Simulation summary

Within r²SCAN, Sc2S2Te (Immm) (+4.5% biaxial strain in the (100) plane) is found to have a cell volume per atom of 27.0 Å^3/atom.

Within PET-MAD-S 1.6 (machine-learned potential), Ca$_4$Ag$_3$AuP$_4$ (Imm2) is found to have a cell volume per atom of 20.8 Å^3/atom.

Within r²SCAN, SnPb$_2$SSe$_2$ (P$\bar{3}$m1) is found to have a cell volume per atom of 27.8 Å^3/atom.

Within HSE06, TaTiSi (I4/mmm) is found to have a cell volume per atom of 15.5 Å^3/atom.